{"formula": "gaseous InMeF(dmp)", "case": "name: (3-dimethylaminopropyl)fluoro(methyl)indium", "xc": "binary-encounter-Bethe (BEB) theory on Hartree-Fock orbitals with an ωB97M-V threshold", "remark": "not checked against measurements", "total electron-impact ionization cross section at 10 eV [Å²]": 0.215, "total electron-impact ionization cross section at 12 eV [Å²]": 0.698, "total electron-impact ionization cross section at 15 eV [Å²]": 2.11, "total electron-impact ionization cross section at 20 eV [Å²]": 6.48, "total electron-impact ionization cross section at 30 eV [Å²]": 13.5, "total electron-impact ionization cross section at 50 eV [Å²]": 20.1}
{"formula": "gaseous Ga(NH2)", "case": "name: amidogallium", "xc": "binary-encounter-Bethe (BEB) theory on Hartree-Fock orbitals with an ωB97M-V threshold", "remark": "not checked against measurements", "total electron-impact ionization cross section at 10 eV [Å²]": 0.165, "total electron-impact ionization cross section at 12 eV [Å²]": 0.744, "total electron-impact ionization cross section at 15 eV [Å²]": 1.56, "total electron-impact ionization cross section at 20 eV [Å²]": 2.83, "total electron-impact ionization cross section at 30 eV [Å²]": 4.41, "total electron-impact ionization cross section at 50 eV [Å²]": 5.65}
{"formula": "gaseous Et2O", "case": "name: diethyl ether", "xc": "binary-encounter-Bethe (BEB) theory on Hartree-Fock orbitals with an ωB97M-V threshold", "remark": "not checked against measurements", "total electron-impact ionization cross section at 10 eV [Å²]": 0.0349, "total electron-impact ionization cross section at 12 eV [Å²]": 0.254, "total electron-impact ionization cross section at 15 eV [Å²]": 1.01, "total electron-impact ionization cross section at 20 eV [Å²]": 3.50, "total electron-impact ionization cross section at 30 eV [Å²]": 7.60, "total electron-impact ionization cross section at 50 eV [Å²]": 11.3}
{"formula": "gaseous C2F3Br", "case": "name: bromotrifluoroethylene", "xc": "binary-encounter-Bethe (BEB) theory on Hartree-Fock orbitals with an ωB97M-V threshold", "remark": "not checked against measurements", "total electron-impact ionization cross section at 10 eV [Å²]": 0.0226, "total electron-impact ionization cross section at 12 eV [Å²]": 0.266, "total electron-impact ionization cross section at 15 eV [Å²]": 0.972, "total electron-impact ionization cross section at 20 eV [Å²]": 2.33, "total electron-impact ionization cross section at 30 eV [Å²]": 5.03, "total electron-impact ionization cross section at 50 eV [Å²]": 7.87}
{"formula": "gaseous ZnCpCl", "case": "name: chloro(cyclopentadienyl)zinc", "xc": "binary-encounter-Bethe (BEB) theory on Hartree-Fock orbitals with an ωB97M-V threshold", "remark": "not checked against measurements", "total electron-impact ionization cross section at 10 eV [Å²]": 0.275, "total electron-impact ionization cross section at 12 eV [Å²]": 0.985, "total electron-impact ionization cross section at 15 eV [Å²]": 2.65, "total electron-impact ionization cross section at 20 eV [Å²]": 5.88, "total electron-impact ionization cross section at 30 eV [Å²]": 10.7, "total electron-impact ionization cross section at 50 eV [Å²]": 14.8}
{"formula": "gaseous Ir(SiH3)(CO)4", "case": "name: tetracarbonyl(silyl)iridium", "xc": "binary-encounter-Bethe (BEB) theory on Hartree-Fock orbitals with an ωB97M-V threshold", "remark": "not checked against measurements; Hartree-Fock's electronic state may differ from DFT's", "total electron-impact ionization cross section at 10 eV [Å²]": 0.254, "total electron-impact ionization cross section at 12 eV [Å²]": 0.899, "total electron-impact ionization cross section at 15 eV [Å²]": 2.47, "total electron-impact ionization cross section at 20 eV [Å²]": 5.46, "total electron-impact ionization cross section at 30 eV [Å²]": 11.5, "total electron-impact ionization cross section at 50 eV [Å²]": 17.1}
{"formula": "gaseous WH5", "case": "name: tungsten pentahydride", "xc": "binary-encounter-Bethe (BEB) theory on Hartree-Fock orbitals with an ωB97M-V threshold", "remark": "not checked against measurements; Hartree-Fock's electronic state may differ from DFT's", "total electron-impact ionization cross section at 10 eV [Å²]": 0.0949, "total electron-impact ionization cross section at 12 eV [Å²]": 0.271, "total electron-impact ionization cross section at 15 eV [Å²]": 1.35, "total electron-impact ionization cross section at 20 eV [Å²]": 3.45, "total electron-impact ionization cross section at 30 eV [Å²]": 5.93, "total electron-impact ionization cross section at 50 eV [Å²]": 7.44}
{"formula": "gaseous Ir(CO)3(NO)", "case": "name: tricarbonyl(nitrosyl)iridium", "xc": "binary-encounter-Bethe (BEB) theory on Hartree-Fock orbitals with an ωB97M-V threshold", "remark": "not checked against measurements; Hartree-Fock's electronic state may differ from DFT's", "total electron-impact ionization cross section at 10 eV [Å²]": 0.304, "total electron-impact ionization cross section at 12 eV [Å²]": 0.938, "total electron-impact ionization cross section at 15 eV [Å²]": 2.11, "total electron-impact ionization cross section at 20 eV [Å²]": 4.13, "total electron-impact ionization cross section at 30 eV [Å²]": 8.74, "total electron-impact ionization cross section at 50 eV [Å²]": 13.3}
{"formula": "gaseous OsH", "case": "name: osmium monohydride", "xc": "binary-encounter-Bethe (BEB) theory on Hartree-Fock orbitals with an ωB97M-V threshold", "remark": "not checked against measurements; Hartree-Fock's electronic state may differ from DFT's", "total electron-impact ionization cross section at 10 eV [Å²]": 0.296, "total electron-impact ionization cross section at 12 eV [Å²]": 0.863, "total electron-impact ionization cross section at 15 eV [Å²]": 1.94, "total electron-impact ionization cross section at 20 eV [Å²]": 3.57, "total electron-impact ionization cross section at 30 eV [Å²]": 5.38, "total electron-impact ionization cross section at 50 eV [Å²]": 6.47}
{"formula": "gaseous PCl2(NHtBu)", "case": "name: (tert-butylamino)dichlorophosphine", "xc": "binary-encounter-Bethe (BEB) theory on Hartree-Fock orbitals with an ωB97M-V threshold", "remark": "not checked against measurements", "total electron-impact ionization cross section at 10 eV [Å²]": 0.105, "total electron-impact ionization cross section at 12 eV [Å²]": 0.561, "total electron-impact ionization cross section at 15 eV [Å²]": 2.30, "total electron-impact ionization cross section at 20 eV [Å²]": 7.03, "total electron-impact ionization cross section at 30 eV [Å²]": 14.1, "total electron-impact ionization cross section at 50 eV [Å²]": 20.0}
{"formula": "gaseous Al2Me6", "case": "name: trimethylaluminium dimer", "xc": "binary-encounter-Bethe (BEB) theory on Hartree-Fock orbitals with an ωB97M-V threshold", "remark": "not checked against measurements", "total electron-impact ionization cross section at 10 eV [Å²]": 0.122, "total electron-impact ionization cross section at 12 eV [Å²]": 0.907, "total electron-impact ionization cross section at 15 eV [Å²]": 3.09, "total electron-impact ionization cross section at 20 eV [Å²]": 8.85, "total electron-impact ionization cross section at 30 eV [Å²]": 16.7, "total electron-impact ionization cross section at 50 eV [Å²]": 22.8}
{"formula": "gaseous Hf(OMe)3(SMe)", "case": "name: (methanethiolato)trimethoxohafnium", "xc": "binary-encounter-Bethe (BEB) theory on Hartree-Fock orbitals with an ωB97M-V threshold", "remark": "not checked against measurements; Hartree-Fock's electronic state may differ from DFT's", "total electron-impact ionization cross section at 10 eV [Å²]": 0.398, "total electron-impact ionization cross section at 12 eV [Å²]": 1.16, "total electron-impact ionization cross section at 15 eV [Å²]": 3.41, "total electron-impact ionization cross section at 20 eV [Å²]": 7.98, "total electron-impact ionization cross section at 30 eV [Å²]": 15.2, "total electron-impact ionization cross section at 50 eV [Å²]": 21.4}
{"formula": "gaseous ZnMe2(NMe3)", "case": "name: dimethyl(trimethylamine)zinc", "xc": "binary-encounter-Bethe (BEB) theory on Hartree-Fock orbitals with an ωB97M-V threshold", "remark": "not checked against measurements", "total electron-impact ionization cross section at 10 eV [Å²]": 0.283, "total electron-impact ionization cross section at 12 eV [Å²]": 0.883, "total electron-impact ionization cross section at 15 eV [Å²]": 2.42, "total electron-impact ionization cross section at 20 eV [Å²]": 6.41, "total electron-impact ionization cross section at 30 eV [Å²]": 12.6, "total electron-impact ionization cross section at 50 eV [Å²]": 18.0}
{"formula": "gaseous imidazole", "xc": "binary-encounter-Bethe (BEB) theory on Hartree-Fock orbitals with an ωB97M-V threshold", "remark": "not checked against measurements", "total electron-impact ionization cross section at 10 eV [Å²]": 0.180, "total electron-impact ionization cross section at 12 eV [Å²]": 0.647, "total electron-impact ionization cross section at 15 eV [Å²]": 1.58, "total electron-impact ionization cross section at 20 eV [Å²]": 3.35, "total electron-impact ionization cross section at 30 eV [Å²]": 6.31, "total electron-impact ionization cross section at 50 eV [Å²]": 9.03}
{"formula": "gaseous AlMe2(acac)", "case": "name: (acetylacetonato)dimethylaluminium", "xc": "binary-encounter-Bethe (BEB) theory on Hartree-Fock orbitals with an ωB97M-V threshold", "remark": "not checked against measurements", "total electron-impact ionization cross section at 10 eV [Å²]": 0.228, "total electron-impact ionization cross section at 12 eV [Å²]": 0.836, "total electron-impact ionization cross section at 15 eV [Å²]": 2.53, "total electron-impact ionization cross section at 20 eV [Å²]": 7.05, "total electron-impact ionization cross section at 30 eV [Å²]": 14.2, "total electron-impact ionization cross section at 50 eV [Å²]": 20.4}
{"formula": "gaseous B(SMe)3", "case": "name: tris(methanethiolato)borane", "xc": "binary-encounter-Bethe (BEB) theory on Hartree-Fock orbitals with an ωB97M-V threshold", "remark": "not checked against measurements", "total electron-impact ionization cross section at 10 eV [Å²]": 0.570, "total electron-impact ionization cross section at 12 eV [Å²]": 1.72, "total electron-impact ionization cross section at 15 eV [Å²]": 4.26, "total electron-impact ionization cross section at 20 eV [Å²]": 9.13, "total electron-impact ionization cross section at 30 eV [Å²]": 15.8, "total electron-impact ionization cross section at 50 eV [Å²]": 20.8}
{"formula": "gaseous AlMe2(OEt)", "case": "name: ethoxodimethylaluminium", "xc": "binary-encounter-Bethe (BEB) theory on Hartree-Fock orbitals with an ωB97M-V threshold", "remark": "not checked against measurements", "total electron-impact ionization cross section at 10 eV [Å²]": 0.0404, "total electron-impact ionization cross section at 12 eV [Å²]": 0.376, "total electron-impact ionization cross section at 15 eV [Å²]": 1.58, "total electron-impact ionization cross section at 20 eV [Å²]": 5.14, "total electron-impact ionization cross section at 30 eV [Å²]": 10.3, "total electron-impact ionization cross section at 50 eV [Å²]": 14.6}
{"formula": "gaseous HfS2", "case": "name: hafnium disulfide", "xc": "binary-encounter-Bethe (BEB) theory on Hartree-Fock orbitals with an ωB97M-V threshold", "remark": "not checked against measurements; Hartree-Fock's electronic state may differ from DFT's", "total electron-impact ionization cross section at 10 eV [Å²]": 0.481, "total electron-impact ionization cross section at 12 eV [Å²]": 2.40, "total electron-impact ionization cross section at 15 eV [Å²]": 5.31, "total electron-impact ionization cross section at 20 eV [Å²]": 8.69, "total electron-impact ionization cross section at 30 eV [Å²]": 12.2, "total electron-impact ionization cross section at 50 eV [Å²]": 13.9}
{"formula": "gaseous TeHCl", "case": "name: chlorohydridotellurium", "xc": "binary-encounter-Bethe (BEB) theory on Hartree-Fock orbitals with an ωB97M-V threshold", "remark": "not checked against measurements", "total electron-impact ionization cross section at 10 eV [Å²]": 0.280, "total electron-impact ionization cross section at 12 eV [Å²]": 0.824, "total electron-impact ionization cross section at 15 eV [Å²]": 2.12, "total electron-impact ionization cross section at 20 eV [Å²]": 4.36, "total electron-impact ionization cross section at 30 eV [Å²]": 6.94, "total electron-impact ionization cross section at 50 eV [Å²]": 8.57}
{"formula": "gaseous GaCl2", "case": "name: gallium dichloride", "xc": "binary-encounter-Bethe (BEB) theory on Hartree-Fock orbitals with an ωB97M-V threshold", "remark": "not checked against measurements", "total electron-impact ionization cross section at 10 eV [Å²]": 0.0611, "total electron-impact ionization cross section at 12 eV [Å²]": 0.246, "total electron-impact ionization cross section at 15 eV [Å²]": 1.31, "total electron-impact ionization cross section at 20 eV [Å²]": 3.61, "total electron-impact ionization cross section at 30 eV [Å²]": 6.44, "total electron-impact ionization cross section at 50 eV [Å²]": 8.65}
{"formula": "gaseous BHI2", "case": "name: diiodoborane", "xc": "binary-encounter-Bethe (BEB) theory on Hartree-Fock orbitals with an ωB97M-V threshold", "remark": "not checked against measurements", "total electron-impact ionization cross section at 10 eV [Å²]": 0.0934, "total electron-impact ionization cross section at 12 eV [Å²]": 1.21, "total electron-impact ionization cross section at 15 eV [Å²]": 3.51, "total electron-impact ionization cross section at 20 eV [Å²]": 6.74, "total electron-impact ionization cross section at 30 eV [Å²]": 10.4, "total electron-impact ionization cross section at 50 eV [Å²]": 12.4}
{"formula": "gaseous WSF3", "case": "name: trifluorosulfidotungsten", "xc": "binary-encounter-Bethe (BEB) theory on Hartree-Fock orbitals with an ωB97M-V threshold", "remark": "not checked against measurements; Hartree-Fock's electronic state may differ from DFT's", "total electron-impact ionization cross section at 10 eV [Å²]": 0.0765, "total electron-impact ionization cross section at 12 eV [Å²]": 0.279, "total electron-impact ionization cross section at 15 eV [Å²]": 1.10, "total electron-impact ionization cross section at 20 eV [Å²]": 2.57, "total electron-impact ionization cross section at 30 eV [Å²]": 5.55, "total electron-impact ionization cross section at 50 eV [Å²]": 8.35}
{"formula": "gaseous TiCl3(NMe2)", "case": "name: trichloro(dimethylamido)titanium", "xc": "binary-encounter-Bethe (BEB) theory on Hartree-Fock orbitals with an ωB97M-V threshold", "remark": "not checked against measurements; Hartree-Fock's electronic state may differ from DFT's", "total electron-impact ionization cross section at 10 eV [Å²]": 0.0761, "total electron-impact ionization cross section at 12 eV [Å²]": 0.345, "total electron-impact ionization cross section at 15 eV [Å²]": 1.90, "total electron-impact ionization cross section at 20 eV [Å²]": 6.31, "total electron-impact ionization cross section at 30 eV [Å²]": 12.6, "total electron-impact ionization cross section at 50 eV [Å²]": 17.9}
{"formula": "gaseous Mo(O2CH)3", "case": "name: tris(formato)molybdenum", "xc": "binary-encounter-Bethe (BEB) theory on Hartree-Fock orbitals with an ωB97M-V threshold", "remark": "not checked against measurements; Hartree-Fock's electronic state may differ from DFT's", "total electron-impact ionization cross section at 10 eV [Å²]": 0.0611, "total electron-impact ionization cross section at 12 eV [Å²]": 0.189, "total electron-impact ionization cross section at 15 eV [Å²]": 0.929, "total electron-impact ionization cross section at 20 eV [Å²]": 3.47, "total electron-impact ionization cross section at 30 eV [Å²]": 8.64, "total electron-impact ionization cross section at 50 eV [Å²]": 13.9}